First-principles data

Compound	Symmetry	Case	Theory	Remark	Electron band mass [m_0]
HfAuAl	F$\bar{4}$3m	-	DFT-r2SCAN	-	0.38
ZrCl$_4$	P2/c	[001], [010] shear strain component = +3.6%	PBE+D3(BJ)	doubtful	3.06